- As2SeS2 (Cmc21): vdW-DF3-opt2 formation energy from the elements -0.12 eV/atom